Simulation summary

## sodium mercury tin selenide (Na2HgSnSe4) (I-42m, no. 121)
HLE16 results
mean electron effective mass: 0.52 m_e

## Sc3CoPt2 intermetallic (P4/mmm, no. 123), +1.5% biaxial strain in the (001) plane
OFR2 results
remark: doubtful
spin polarisation near the Fermi level: 25.02 %
largest spin moment on one atom: 1.170 μB

## In8N2AsP3Sb2 (C2, no. 5)
SevenNet-0 (machine-learned potential) results
bulk modulus: 54 GPa

## indium scandium aluminum nitride (InSc2Al4N7) (R3m, no. 160), -1% biaxial strain in the (0001) plane
PET-MAD-S 1.6 (machine-learned potential) results
energy relative to the unstrained cell: 2.950 meV/atom
mean in-plane stress, positive in tension: -3.889 GPa

## MgZn4SSe4 (R3m, no. 160), +0.75% biaxial strain in the (10-10) plane
DFT (r2SCAN) results
hole mass (harmonic mean over directions): 0.398 m_e
energy relative to the unstrained cell: 0.797 meV/atom
mean in-plane stress, positive in tension: 0.836 GPa

## AuAg intermetallic (Pm-3m, no. 221)
WC results
volume: 17.1 Å³/atom

## Pb3SnS2Se2 (Pmm2, no. 25), +1.5% uniaxial strain along [100]
hybrid DFT (HSE06) results
volume: 27.8 Å³/atom

## vanadium tin selenide (VSn2Se6) (C2/m, no. 12), +3% uniaxial strain along [010]
rev-vdW-DF2 results
net magnetic moment: 0.09 μB/atom